First-principles data

* Au4In10Bi (P-1), neutral B interstitial, 30-atom cell, from the pure elements: PET-OMat-S (machine-learned potential) defect formation energy 2.44 eV
* La8P4S3 (C2/m), neutral La monovacancy (next to 3 P and 3 S), 30-atom supercell, elemental reference states: mBEEF (remark: doubtful: it includes the strain energy of another functional's geometry) defect formation energy 3.69 eV
* Sr2H3B5O11 (C2), neutral interstitial B, 42-atom supercell, elemental reference states: HSE06 defect formation energy 2.35 eV
* YGaO3 (C2/c), neutral O monovacancy (site 1 of 3), 40-atom supercell, elemental reference states: SOGGA (remark: doubtful: it includes the strain energy of another functional's geometry) defect formation energy 5.07 eV
* KNaPdS2 (Cmc2_1), neutral Na monovacancy, 50-atom supercell, elemental reference states: r2SCAN defect formation energy 2.57 eV
* GaAlSeS (P-3m1), neutral S vacancy, 32-atom cell, from the pure elements: PET-OMat-S+D3(BJ) (machine-learned potential) (remark: doubtful: the cell, or its vacuum, may be too small for this result) defect formation energy 3.00 eV
* La2Pd5Si2 (P4/mmm), neutral Pd monovacancy (12-fold site), 36-atom supercell, elemental reference states: r2SCAN+SOC (remark: doubtful: it includes the strain energy of another functional's geometry) defect formation energy 1.52 eV
* Sn4GeS4Se (Cm), neutral Sn monovacancy (site 1 of 4), 30-atom supercell, elemental reference states: OFR2 (remark: doubtful: it includes the strain energy of another functional's geometry) defect formation energy 0.34 eV
* CoPdO3 (R-3), neutral Co-on-Pd antisite, 40-atom supercell, elemental reference states: PBEsol (remark: doubtful) defect formation energy -1.42 eV
* Cd5Zn3S7Se (P3m1), neutral S monovacancy (site 6 of 7), 48-atom supercell, elemental reference states: r2SCAN defect formation energy 2.77 eV
* LaRhPdGa2 (P4/nmm), neutral Rh monovacancy, 30-atom supercell, elemental reference states: PBEsol defect formation energy 1.69 eV
* CuPt-ordered InGaSb2 (R3m), neutral interstitial Sb, 28-atom supercell, elemental reference states: PBEsol defect formation energy 2.13 eV